Calculated properties

| crystal | system | theory | remark | equilibrium charge state for any Fermi level position in the Si gap [e] |
|---|---|---|---|---|
| O interstitial near the Si(110) interface with SiO2 | d = 1.2 Å into Si from interface 2, 2-fold Si coordination for q = 0, 2-fold for q = -2 | HISS | one site in one model; shallow levels aren't counted | 0.00 |
| interstitial O near the interface of HfO2 on Si(001) | 0.7 Å into the Si from interface 1, the upper (001) face of Si against HfO2, bonded to 2 Si at charge 0, bonded to 1 Hf + 2 Si at charge -2 | HISS | one site in one model; shallow levels aren't counted | 0.00 |